Computed values

ordered HgS0.25Te0.75 [Cm] / HSE / average volume per atom: 32.8 Å³/atom
Sn2Si3Ge5 [R3m] / r²SCAN / formation energy per atom: 0.08 eV/atom
Na2BeGeSe3S [P1] / r²SCAN (remark: without LO-TO splitting) / maximum zone-center phonon frequency (no LO-TO splitting): 521 cm-1
Rb2GaScO4 [P2/m] / GGA-PBEsol / Debye temperature derived from elastic moduli: 454.1 K
PtRh2Ga [Cmmm] / HSE03 (remark: without LO-TO splitting) / maximum zone-center phonon frequency (no LO-TO splitting): 243 cm-1
Li2TaBiO6 [R3] / r²SCAN / average volume per atom: 11.0 Å³/atom
gallium(III) phosphide [P6_3/mmc] / MS-B86bl / D(E) averaged from about 0.2 eV below to about 0.2 eV above EF: 0.345 states/eV per atom / ⟨vF⟩: 7.619 10⁵ m/s / energy relative to zinc blende: 485.2 meV atom⁻¹
BaCu2As2 [P4/nmm], at the lattice parameters of BaCu2Sb2 / LDA (VWN) / D(E) averaged from about 0.2 eV below to about 0.2 eV above EF: 0.422 states/eV per atom